Simulation summary

[GGA-PBEsol] Zr₃Ni₃Ge₂Si (P6̄2m, hexagonal): elastic tensor component C44 = 122.6 GPa, Poisson's ratio νH in the Hill approximation = 0.290, aggregate compressional wave velocity VP = 6.027 km s⁻¹, polycrystalline shear wave velocity = 3.277 km s⁻¹, Debye temperature from elastic constants = 441.2 K
[WC] LiZrIrSi (F4̄3m, cubic): elastic tensor component C44 = 98.99 GPa, Poisson's ratio νH in the Hill approximation = 0.303, aggregate compressional wave velocity VP = 5.469 km s⁻¹, polycrystalline shear wave velocity = 2.909 km s⁻¹, Debye temperature from elastic constants = 395.7 K
[PET-OMat-S (machine-learned potential)] MgCuP (P4/nmm, tetragonal): elastic tensor component C44 = 53.81 GPa, Poisson's ratio νH in the Hill approximation = 0.289, aggregate compressional wave velocity VP = 5.952 km s⁻¹, polycrystalline shear wave velocity = 3.243 km s⁻¹, Debye temperature from elastic constants = 434.8 K
[PET-MAD-S 1.6 (machine-learned potential)] Ti2TaCu6 (P6/mmm): elastic tensor component C44 = 23.48 GPa, Poisson's ratio νH in the Hill approximation = 0.347, aggregate compressional wave velocity VP = 4.676 km s⁻¹, polycrystalline shear wave velocity = 2.262 km s⁻¹, Debye temperature from elastic constants = 319.6 K
[GFN1-xTB (tight binding)] ordered Ga₀.₈Al₀.₂P (I4̄m2, tetragonal): elastic tensor component C44 = 49.83 GPa, Poisson's ratio νH in the Hill approximation = 0.263, calculated Vickers hardness (empirical relation) = 5.849 GPa, aggregate compressional wave velocity VP = 5.919 km s⁻¹, polycrystalline shear wave velocity = 3.357 km s⁻¹, Debye temperature from elastic constants = 395.1 K
[EAM (force field)] FeAu₉Cu₂ (P4/mmm, tetragonal): elastic tensor component C44 = 58.21 GPa, Poisson's ratio νH in the Hill approximation = 0.386, aggregate compressional wave velocity VP = 3.557 km s⁻¹, polycrystalline shear wave velocity = 1.530 km s⁻¹, Debye temperature from elastic constants = 205.8 K
[PET-OMat-S (machine-learned potential)] Ni3Ir2Co5 (P3m1): elastic tensor component C44 = 79.70 GPa, Poisson's ratio νH in the Hill approximation = 0.295, aggregate compressional wave velocity VP = 5.350 km s⁻¹, polycrystalline shear wave velocity = 2.887 km s⁻¹, Debye temperature from elastic constants = 420.6 K
[PET-OMAD-S (machine-learned potential)] YAg₂Ga₂ (I4/mmm, tetragonal): elastic tensor component C44 = 42.64 GPa, Poisson's ratio νH in the Hill approximation = 0.351, aggregate compressional wave velocity VP = 4.101 km s⁻¹, polycrystalline shear wave velocity = 1.964 km s⁻¹, Debye temperature from elastic constants = 246.9 K
[MACE-MPA-0 (machine-learned potential)] SrY₂S₃ (P3̄m1, trigonal), P3m1-ordered, unlike-pair fraction 33%: elastic tensor component C44 = 61.24 GPa, frequency of the highest optical mode at Γ in the computed cell = 268.8 cm^-1, Poisson's ratio νH in the Hill approximation = 0.252, aggregate compressional wave velocity VP = 5.512 km s⁻¹, polycrystalline shear wave velocity = 3.175 km s⁻¹, Debye temperature from elastic constants = 368.5 K
[SevenNet-0 (machine-learned potential)] YAlB2O6 (R-3): elastic tensor component C44 = 59.97 GPa, Poisson's ratio νH in the Hill approximation = 0.294, aggregate compressional wave velocity VP = 8.091 km s⁻¹, polycrystalline shear wave velocity = 4.367 km s⁻¹, Debye temperature from elastic constants = 673.8 K
[PET-OMat-S (machine-learned potential)] Nb₄SiC₂P (P6̄m2, hexagonal): elastic tensor component C44 = 162.7 GPa, Poisson's ratio νH in the Hill approximation = 0.259, aggregate compressional wave velocity VP = 7.185 km s⁻¹, polycrystalline shear wave velocity = 4.100 km s⁻¹, Debye temperature from elastic constants = 562.9 K
[PET-OMAD-S (machine-learned potential)] ordered InP₀.₈₇₅Sb₀.₁₂₅ (P4̄m2, tetragonal): elastic tensor component C44 = 39.08 GPa, Poisson's ratio νH in the Hill approximation = 0.295, calculated Vickers hardness (empirical relation) = 4.389 GPa, aggregate compressional wave velocity VP = 4.499 km s⁻¹, polycrystalline shear wave velocity = 2.425 km s⁻¹, Debye temperature from elastic constants = 270.7 K
[MACE-MPA-0 (machine-learned potential)] Ge4Sn2SeTe5 (P3m1): elastic tensor component C44 = 12.15 GPa, Poisson's ratio νH in the Hill approximation = 0.304, aggregate compressional wave velocity VP = 2.787 km s⁻¹, polycrystalline shear wave velocity = 1.480 km s⁻¹, Debye temperature from elastic constants = 159.6 K
[SevenNet-l3i5 (machine-learned potential)] Fe₂CuCo₂NiGa₂ (P4̄m2, tetragonal): elastic tensor component C44 = 92.62 GPa, Poisson's ratio νH in the Hill approximation = 0.367, aggregate compressional wave velocity VP = 5.288 km s⁻¹, polycrystalline shear wave velocity = 2.422 km s⁻¹, Debye temperature from elastic constants = 356.0 K
[Stillinger-Weber (force field)] ordered Cd₀.₂₅Zn₀.₇₅Te (I4̄2m, tetragonal): elastic tensor component C44 = 23.22 GPa, Poisson's ratio νH in the Hill approximation = 0.321, aggregate compressional wave velocity VP = 3.714 km s⁻¹, polycrystalline shear wave velocity = 1.906 km s⁻¹, Debye temperature from elastic constants = 205.2 K
[MEAM (force field)] TiNi₇ (P6̄m2, hexagonal): elastic tensor component C44 = 74.77 GPa, Poisson's ratio νH in the Hill approximation = 0.307, aggregate compressional wave velocity VP = 5.657 km s⁻¹, polycrystalline shear wave velocity = 2.984 km s⁻¹, Debye temperature from elastic constants = 440.6 K
[SevenNet-0 (machine-learned potential)] LaIrAl₆ (P4/mmm, tetragonal): elastic tensor component C44 = 22.02 GPa, Poisson's ratio νH in the Hill approximation = 0.377, aggregate compressional wave velocity VP = 4.889 km s⁻¹, polycrystalline shear wave velocity = 2.175 km s⁻¹, Debye temperature from elastic constants = 271.1 K
[SevenNet-l3i5+D3(BJ) (machine-learned potential)] In4GaBN6 (P3): elastic tensor component C44 = 56.71 GPa, Poisson's ratio νH in the Hill approximation = 0.317, aggregate compressional wave velocity VP = 5.894 km s⁻¹, polycrystalline shear wave velocity = 3.048 km s⁻¹, Debye temperature from elastic constants = 431.9 K
[rVV10] ZnNi₂Br₆ (P3̄1m, trigonal): elastic tensor component C44 = 6.02 GPa, largest local spin magnetic moment μ_spin = 1.408 μB, Poisson's ratio νH in the Hill approximation = 0.296
[r²SCAN] Lu₃RuGa₂Zn₃ (P6̄2m, hexagonal): elastic tensor component C44 = 60.97 GPa, aggregate compressional wave velocity VP = 3.860 km s⁻¹
[GGA-PBEsol] CuAu-type CuInS₂: elastic tensor component C44 = 35.53 GPa, Poisson's ratio νH in the Hill approximation = 0.345, aggregate compressional wave velocity VP = 4.796 km s⁻¹, polycrystalline shear wave velocity = 2.332 km s⁻¹, Debye temperature from elastic constants = 283.6 K; vs lab value: CuInS2 (roquesite, I-42d): Debye temperature = 273 K (extrapolated to 0 K)
[PET-OMAD-S (machine-learned potential)] Ru₄Nb₃C₆ (R3̄m, rhombohedral): elastic tensor component C44 = 5.44 GPa, Poisson's ratio νH in the Hill approximation = 0.439
[Stillinger-Weber (force field)] Cd3HgZn4Se8 (R3m): elastic tensor component C44 = 22.40 GPa, Poisson's ratio νH in the Hill approximation = 0.298, aggregate compressional wave velocity VP = 4.057 km s⁻¹, polycrystalline shear wave velocity = 2.176 km s⁻¹, Debye temperature from elastic constants = 247.0 K
[PET-OMat-S (machine-learned potential)] Ga₇P₆Sb (R3m, rhombohedral): elastic tensor component C44 = 35.08 GPa, Poisson's ratio νH in the Hill approximation = 0.252, calculated Vickers hardness (empirical relation) = 6.082 GPa, aggregate compressional wave velocity VP = 5.325 km s⁻¹, polycrystalline shear wave velocity = 3.066 km s⁻¹, Debye temperature from elastic constants = 361.6 K